Simulation summary

trigonal Sn6Au3Pd [P3m1] by DFT-r2SCAN => average volume per atom 23.6 Å3/atom
triclinic CrMnF6 [P-1] by r2SCAN+U+rVV10 => average volume per atom 11.5 Å3/atom
hexagonal CdCs2Ge [P-6m2] by DFT-r2SCAN => average volume per atom 53.1 Å3/atom
RaIBr [F-43m] by r2SCAN+rVV10 => average volume per atom 45.2 Å3/atom